DFT results

Calculations on a R-3m TlBiTe2(10-14)/P-4m2 InGaP2(112) [zincblende (110)] junction with r2SCAN+rVV10 with HSE06 band edges yield a valence offset (film less substrate) of 0.212 eV and a conduction offset (film less substrate) of -1.37 eV.
With r2SCAN+rVV10 with HSE06 band edges, we obtain for P42/mnm TiO2(110) on Fd-3m Si(111) a valence offset (film less substrate) of -2.83 eV and a conduction offset (film less substrate) of -0.573 eV. Experiment gives the interface of Si with TiO2 (amorphous) a conduction band offset of 0.1 eV (TiO2's edge is the higher, film). Experiment gives the interface of Si with TiO2 (anatase) a valence band offset of 1 eV (Si's edge is the higher, film, amorphous interfacial layer present, temperature-dependent leakage current).
Calculations on P-6m2 TaN(10-10) on P42/mnm GeO2(100) with r2SCAN+rVV10 yield a shortest distance across of 2.05 Å and an interface dipole of -1.26 eV.
With r2SCAN+rVV10, we obtain for P63/mmc Ti2GaC(0001) on F-43m BeS(100) a shortest distance across of 2.29 Å and an interface dipole of -1.15 eV.
With r2SCAN+rVV10, we obtain for Fm-3m YN(100) grown on R-3m Th3N4(0001), fit 2 a work of separation of 1.31 J/m², a shortest distance across of 2.42 Å and an interface dipole of -0.595 eV.
With r2SCAN+rVV10 with HSE06 band edges, we obtain for monolayer WSSe (S side down) on IrO2(110) (remark: this method failed a lab check: a barrier's change between two contacts, against spectra) an electron barrier of 1.26 eV and a hole barrier of 0.673 eV.
With r2SCAN+rVV10 with HSE06 band edges, we obtain for the interface between TiN(001) and Sr-terminated orthorhombic perovskite-type SrZrO3(101) an electron barrier of 0.492 eV.
With r²SCAN, we obtain for Rh deposited on Cd2SeTe(001) an interface energy of 0.796 J/m².